Calculated properties

According to r2SCAN meta-GGA, V_O near the a-HfO2/a-Al2O3 interface (0.9 Å into the amorphous HfO2 from interface 1, at a site bonded to 1 Al + 2 Hf, Fermi level at the VBM of amorphous HfO2, against O2 molecules) (remark: one site in one model; the defect moves or rebonds away from this site; not converged with the cell's size; a lower structure may be missing; not checked against measurements) has a formation energy (charge +2) of 0.11 eV.
According to RPBE//rev-vdW-DF2, CH3CH2CH2CH2 on (131)-oriented C54 TiSi2 with a mixed Si/Ti terminating layer (crystal axes chosen so that a < b < c) (remark: the same calculation in rev-vdW-DF2 missed its lab check) has a formation energy (against CH4(g) and H2(g)) of 3.00 eV.
According to HISS, silicon on the aluminum site near the interface of a-Al2O3 on a-InGaZnO4 (0.9 Å into the amorphous Al2O3 from interface 1, at a site bonded to 4 O, Fermi level at the VBM of amorphous InGaZnO4, against Si and fcc Al) (remark: one site in one model; a hybrid's energy for a metal is a doubtful reference; not checked against measurements) has a formation energy (charge +1) of -1.96 eV.
According to r2SCAN+rVV10//rev-vdW-DF2, CH2CCH adsorbed on Al/Cu-terminated θ-CuAl2(101) (remark: the same calculation in rev-vdW-DF2 missed its lab check) has a formation energy (against CH4(g) and H2(g)) of 3.82 eV.
At the r2SCAN+rVV10//rev-vdW-DF2 level, atomic H on Si-terminated IrSi(011) (b < a < c setting) with 5.7 F per nm² preadsorbed (1.57 nm² cell) (remark: the same calculation in rev-vdW-DF2 missed its lab check on clean surfaces; the surface itself rearranges; an adsorbed state may be short-lived; the layer has a lower arrangement that the search missed) shows a formation energy (against H2(g)) of -0.90 eV and a change in adsorption energy from the clean surface (positive if weaker) of -0.37 eV.
According to HISS, V_O near the HfSiO4/Si(001) interface (7.1 Å into the amorphous HfSiO4 from interface 1, the upper (001) face of Si against HfSiO4, at a site bonded to 2 Hf + 1 Si, Fermi level at the VBM of Si, against O2 molecules) (remark: one site in one model; not checked against measurements) has a formation energy (charge +1) of 6.22 eV and a formation energy (charge 0) of 6.60 eV.
According to optB88-vdW//rev-vdW-DF2, H atom adsorbed on the mixed Co/Si-terminated CoSi(100) surface with 15.4 H/nm² preadsorbed (1.56 nm² cell) (remark: the same calculation in rev-vdW-DF2 missed its lab check on clean surfaces) has a formation energy (against H2(g)) of 0.01 eV.
At the r2SCAN meta-GGA level, zinc on the silicon site near the interface of a-SiO2 on a-InGaZnO4 (5.3 Å into the amorphous SiO2 from interface 1, at a site bonded to 4 O, Fermi level at the VBM of amorphous InGaZnO4, against hcp Zn and Si) (remark: one site in one model; not checked against measurements) shows a formation energy (charge 0) of 8.89 eV, a formation energy (charge -1) of 10.05 eV and a formation energy (charge -2) of 11.98 eV.
At the DD-PBE0 level, fluorine substituting for oxygen in amorphous indium zinc oxide with In:Zn = 1:2 (at an O site originally bonded to Zn at 1.93 Å, Zn at 2.07 Å, Zn at 2.07 Å, Zn at 2.15 Å, Zn at 2.16 Å, Fermi level at the conduction band minimum, against ½F2 and ½O2) (remark: a learned potential made the glass; not checked against measurements; one site in one model) shows a formation energy (charge +1) of -1.01 eV.
According to HSE06 hybrid DFT, O interstitial near the amorphous Al2O3/amorphous In3GaZn2O8 interface (2.3 Å into the amorphous Al2O3 from interface 1, bonded to 2 O at charge +2, bonded to 1 Al + 1 In + 1 Zn at charge -2, Fermi level at the VBM of amorphous In3GaZn2O8, against O2 molecules) (remark: one site in one model; the defect moves or rebonds away from this site; not checked against measurements) has a formation energy (charge 0) of 1.49 eV.
At the HISS level, interstitial Cl in amorphous In-Ga-Zn oxide (In:Ga:Zn = 1:4:1) (at a site where it rests at charge -1 as a chloride ion, with Cl bonded to Zn at 2.43 Å, In at 2.83 Å, In at 3.00 Å, Fermi level at the conduction band minimum, against ½Cl2) (remark: a learned potential made the glass; not checked against measurements; one site in one model) shows a formation energy (charge -1) of -1.27 eV.
At the rev-vdW-DF2 level, SiClOCH(CH3)2 adsorbed on Ti5Si3(0001) exposing both Si and Ti atoms (remark: this method missed its lab check; the program warned about an electronic state) shows a formation energy (against CH4(g), H2O(g), SiH4(g), HCl(g) and H2(g)) of -1.89 eV.
According to HSE06 hybrid DFT, interstitial C near the SiO2/4H-SiC interfaces on both polar faces (model 3) (3.6 Å into the 4H-SiC from interface 2, the C face, (000-1), of 4H-SiC against SiO2, bonded to 1 C + 3 Si at charge +2, bonded to 1 C + 3 Si at charge -2, Fermi level at the VBM of 4H-SiC, against graphite) (remark: one site in one model; not checked against measurements) has a formation energy (charge +2) of 3.60 eV, a formation energy (charge +1) of 4.42 eV and a formation energy (charge 0) of 5.93 eV.
At the HSE06 (relaxed in HSE06) level, an H-occupied O vacancy in amorphous In-W oxide with In:W = 14:1 (mean over sites, Fermi level at the conduction band minimum, against ½O2 and ½H2) (remark: a learned potential made the glass; not checked against measurements; single trapped electrons weren't searched, and may be lower in hybrids) shows a formation energy (charge +1) of 2.68 eV.
At the RPBE//rev-vdW-DF2 level, H atom on the mixed Al/Co-terminated CoAl(110) surface bearing 3.3 PF3/nm² (0.91 nm² cell) (remark: the same calculation in rev-vdW-DF2 missed its lab check on clean surfaces) shows a formation energy (against H2(g)) of -0.60 eV and a change in adsorption energy from the clean surface (positive if weaker) of 0.00 eV.
At the r2SCAN+rVV10 level, a vacancy on a Mo site near the interface of amorphous SiO2 on monolayer MoS2 (3.1 Å into the monolayer MoS2 from interface 1, at a site bonded to 6 S, Fermi level at the VBM of monolayer MoS2, against bcc Mo) (remark: one site in one model; includes a wider rearrangement of the stack; the carrier is trapped on other atoms nearby; not converged with the cell's size; not checked against measurements) shows a formation energy (charge -3) of 11.44 eV.
At the optB88-vdW//rev-vdW-DF2 level, CH2CH2OH on Mo(110) precovered with 1.7 ethylbenzene molecules per nm² (1.75 nm² cell, PhEt: ethylbenzene) (remark: the same calculation in rev-vdW-DF2 missed its lab check on clean surfaces; the search may have missed a lower arrangement of the layer) shows a formation energy (against CH4(g), H2O(g) and H2(g)) of 1.12 eV.
According to HSE06 hybrid DFT, interstitial H in amorphous In-Sb oxide (In:Sb = 5:1) (mean over sites, Fermi level at the conduction band minimum, against ½H2) (remark: a learned potential made the glass; not checked against measurements) has a formation energy (charge +1) of -1.27 eV and a formation energy (charge -1, counting only the hydride at -1) of 1.66 eV.
According to r2SCAN+rVV10//rev-vdW-DF2, Ru(CH3)F4 adsorbed on RuAl(110) exposing both Al and Ru atoms (remark: the same calculation in rev-vdW-DF2 missed its lab check; some starts fell apart, so it may be short-lived; the slab's lower magnetic state isn't used) has a formation energy (against Ru(s), CH4(g), HF(g) and H2(g)) of -0.90 eV.
According to r2SCAN+rVV10//rev-vdW-DF2, PF adsorbed on CoSi2(110) exposing both Co and Si atoms (remark: the same calculation in rev-vdW-DF2 missed its lab check) has a formation energy (against HF(g), PH3(g) and H2(g)) of -1.11 eV.
According to r2SCAN meta-GGA, an interstitial O2 molecule in amorphous In-Zn oxide (In:Zn = 1:1) (at a site beside a void where it rests at charge 0 as a triplet O2 molecule, with O bonded to Zn at 2.30 Å, In at 2.46 Å, and O bonded to Zn at 2.47 Å, Fermi level at the conduction band minimum, against O2 gas) (remark: a learned potential made the glass; not checked against measurements, and a related check on crystals missed; without dispersion; one site in one model) has a formation energy (charge -1) of 0.94 eV.
According to RPBE//rev-vdW-DF2, H adatom on Rh(211) already carrying 5.6 C atoms/nm² (1.07 nm² cell) (remark: the same calculation in rev-vdW-DF2 missed its lab check on clean surfaces; the layer rearranges into a lower form than its reference) has a formation energy (against H2(g)) of -0.39 eV and a change in adsorption energy from the clean surface (positive if weaker) of 0.04 eV.
At the optB88-vdW//rev-vdW-DF2 level, CH* on Ir(100) (remark: the same calculation in rev-vdW-DF2 missed its lab check) shows a formation energy (against CH4(g) and H2(g)) of 0.27 eV.
At the HISS level, interstitial H near the interface of GeO2 on Ge(110) (4.8 Å into the amorphous GeO2 from interface 2, bonded to 1 O at charge +1, bonded to 1 O at charge -1, Fermi level at the VBM of Ge, against H2 molecules) (remark: one site in one model; the H stays a proton, with its electrons on the stack's own atoms; not checked against measurements) shows a formation energy (charge 0) of 1.35 eV.